Computed values

compound	symmetry	system	theory	result
Cd16Ge16N31H	P1	-	r2SCANh	enthalpy of formation -0.07 eV/atom
As<sub>2</sub>Ni<sub>4</sub>Sc	P4<sub>2</sub>/mnm	(110) surface plane, nonmagnetic calculation	DFT (r2SCAN)	specific surface energy 1.53 J m-2
α′-P<sub>4</sub>Se<sub>3</sub>	Pnma	-	r2SCAN+rVV10	enthalpy of formation -0.05 eV/atom
AlGeIr<sub>2</sub>MgRh	Pnma	-	DFT (r2SCAN)	enthalpy of formation -0.66 eV/atom
LiSb3O8	P21/c	-	DFT (r2SCAN)	enthalpy of formation -1.66 eV/atom
Mg9V2O12	C2/m	-	DFT (r2SCAN)	site magnetic moment (max.) 1.48 Bohr magnetons; spontaneous magnetization 0.00 T; E(lowest non-FM order) − E(FM) -39 meV per magnetic atom
Ag<sub>2</sub>Br<sub>4</sub>Ge	Cm	-	hybrid DFT (HSE06)	enthalpy of formation -0.49 eV/atom
Ag<sub>3</sub>BaO<sub>12</sub>Ta<sub>3</sub>Zn	R-3	(10-11) surface plane	DFT (r2SCAN)	specific surface energy 0.89 J m-2
Rb2MgSiTe2Se2	P-421m	-	r2SCAN+rVV10	average volume per atom 31.3 Å^3/atom
Li<sub>8</sub>Na<sub>2</sub>O<sub>5</sub>	P4/nmm	-	DFT (r2SCAN)	rigidity modulus 64 GPa; Young's modulus 152 GPa
PaSeSi	I4/mmm	-	DFT (r2SCAN)	enthalpy of formation -1.11 eV/atom
Co2HfGe	Fm-3m	-	DFT (r2SCAN)	enthalpy of formation -0.45 eV/atom
N<sub>6</sub>O<sub>3</sub>Zr<sub>8</sub>	R-3m	(0001) surface plane	DFT (r2SCAN)	specific surface energy 0.10 J m-2
Ca<sub>3</sub>GeS<sub>2</sub>Se<sub>2</sub>	Cmc2<sub>1</sub>	-	r2SCAN+rVV10	average volume per atom 24.3 Å^3/atom
Ba4Bi5As2	P2/m	-	r2SCAN+rVV10	bulk modulus B 39 GPa
As<sub>2</sub>SrZn<sub>2</sub>	P-3m1	-	an optimally tuned hybrid (PBE-based, with a spin-orbit correction)	theoretical difference between the minimum direct gap and the fundamental gap with the optimally tuned hybrid functional 0.00 eV
CuLa<sub>2</sub>NbO<sub>6</sub>	P2<sub>1</sub>/c	-	DFT (r2SCAN)	bulk modulus B 97 GPa
B<sub>5</sub>Mo<sub>3</sub>Nb	Cmcm	point defect H<sub>i</sub>	DFT (r2SCAN)	binding energy of a single interstitial H atom -1.28 eV; excess volume of the cell with one added H atom over the pristine cell 2.8 Å³; total magnetic moment of the cell with one extra H atom relative to the pristine cell 0.00 Bohr magnetons
Ba<sub>3</sub>HNb<sub>8</sub>O<sub>13</sub>	Cmmm	compare: mixture	RPBE against the same mixture relaxed again	ΔE<sub>RPBE</sub> vs. competing-phase mixture 29 meV per atom
HfSe<sub>3</sub>TeZr	C2/m	(001) surface plane	DFT (r2SCAN)	IP 5.49 eV
Sr3AsI3	I4132	(100) surface	DFT (r2SCAN)	IP 4.33 eV
GeLi<sub>2</sub>MgSe<sub>4</sub>	P2<sub>1</sub>	-	hybrid DFT (HSE06)	theoretical bandgap energy 2.93 eV
δ-TiU<sub>2</sub>	-	-	DFT (r2SCAN)	enthalpy of formation -0.10 eV/atom
Ag<sub>2</sub>In<sub>2</sub>S<sub>3</sub>Se	C2	(20-1) surface plane	r2SCAN+rVV10	specific surface energy 0.53 J m-2